Within r2SCAN meta-GGA, TiNbPtAl (Pmmm) is found to have an Al 3p orbital occupancy per atom of 2.3 and a centre of gravity of the occupied Al 3p states with respect to the Fermi energy of -3.24 eV.
YPdF6 (P-1, triclinic) was studied in r2SCAN meta-GGA, where its Y 4d orbital occupancy per atom equals 0.9, its occupied Y 4d band center relative to the valence band maximum equals -4.21 eV, its Pd 4d orbital occupancy per atom equals 7.9, its occupied Pd 4d band center relative to the valence band maximum equals -3.04 eV, its F 2p orbital occupancy per atom equals 5.6 and its occupied F 2p band center relative to the valence band maximum equals -3.78 eV.
Within r2SCAN meta-GGA, Sc2Pd4GaSn (R-3m, rhombohedral) is found to have a Sc 3d orbital occupancy per atom of 1.7, a centre of gravity of the occupied Sc 3d states with respect to the Fermi energy of -2.74 eV, a Pd 4d orbital occupancy per atom of 9.3, a centre of gravity of the occupied Pd 4d states with respect to the Fermi energy of -3.58 eV, a Ga 4s orbital occupancy per atom of 1.2 and a centre of gravity of the occupied Ga 4s states with respect to the Fermi energy of -7.05 eV.
Within r2SCAN meta-GGA, CaSnSi4O10 (P4/ncc) is found to have a Sn 5s orbital occupancy per atom of 1.7, an occupied Sn 5s band center relative to the valence band maximum of -3.26 eV, a Sn 5p orbital occupancy per atom of 1.1, an occupied Sn 5p band center relative to the valence band maximum of -3.56 eV, a Si 3p orbital occupancy per atom of 0.9 and an occupied Si 3p band center relative to the valence band maximum of -6.20 eV.
Within r2SCAN meta-GGA, Ge2Nb2O7 (P21, monoclinic) is found to have an O 2p orbital occupancy per atom of 4.8 and an occupied O 2p band center relative to the valence band maximum of -3.72 eV.
Within r2SCAN meta-GGA, BaNiIn4 (Cmcm, orthorhombic) is found to have an In 5p orbital occupancy per atom of 2.2 and a centre of gravity of the occupied In 5p states with respect to the Fermi energy of -2.68 eV.
Ge3(BF4)F5 (P21/c, monoclinic) was studied in r2SCAN+rVV10, where its F 2p orbital occupancy per atom equals 5.5 and its occupied F 2p band center relative to the valence band maximum equals -3.86 eV.
Ti4Ir3Cu (Fmmm, orthorhombic) was studied in r2SCAN meta-GGA, where its Ti 3d orbital occupancy per atom equals 2.9, its centre of gravity of the occupied Ti 3d states with respect to the Fermi energy equals -2.71 eV, its Ir 5d orbital occupancy per atom equals 8.0, its centre of gravity of the occupied Ir 5d states with respect to the Fermi energy equals -3.83 eV, its Cu 3d orbital occupancy per atom equals 9.7 and its centre of gravity of the occupied Cu 3d states with respect to the Fermi energy equals -3.50 eV.
Fr3TiTe3 (C2/m) was studied in r2SCAN+rVV10, where its Ti 3d orbital occupancy per atom equals 2.8, its occupied Ti 3d band center relative to the valence band maximum equals -1.73 eV, its Te 5s orbital occupancy per atom equals 1.8, its occupied Te 5s band center relative to the valence band maximum equals -10.96 eV, its Te 5p orbital occupancy per atom equals 5.0 and its occupied Te 5p band center relative to the valence band maximum equals -2.29 eV.
Zr2Mo4Zn3C3 (C2/c, monoclinic) was studied in r2SCAN meta-GGA, where its C 2p orbital occupancy per atom equals 3.1 and its centre of gravity of the occupied C 2p states with respect to the Fermi energy equals -4.99 eV.
Mg16TaAl12 (R3m, rhombohedral) was studied in r2SCAN meta-GGA, where its Ta 5d orbital occupancy per atom equals 4.4, its centre of gravity of the occupied Ta 5d states with respect to the Fermi energy equals -1.85 eV, its Al 3p orbital occupancy per atom equals 3.0 and its centre of gravity of the occupied Al 3p states with respect to the Fermi energy equals -3.38 eV.
TiMn5Co6 (Immm) was studied in r2SCAN meta-GGA, where its Ti 3d orbital occupancy per atom equals 3.0, its centre of gravity of the occupied Ti 3d states with respect to the Fermi energy equals -2.31 eV, its Mn 3d orbital occupancy per atom equals 5.8, its centre of gravity of the occupied Mn 3d states with respect to the Fermi energy equals -2.09 eV, its Co 3d orbital occupancy per atom equals 7.9 and its centre of gravity of the occupied Co 3d states with respect to the Fermi energy equals -1.84 eV.